Computed values

Calculations on δ-WN (P$\bar{6}$m2, hexagonal) with r²SCAN yield a theoretical band gap with SOC of 0.00 eV.
With HSE, we obtain for a random alloy of Ag0.125Cu0.875InSe2 (I-42d) a theoretical band gap with SOC of 0.74 eV and a theoretical band gap bowing parameter of 0.10 eV.